Within r2SCAN+rVV10, Cr1 Hf5 Te2 [I4/mcm, No. 140] is found to have a theoretical E_gap of 0.00 eV.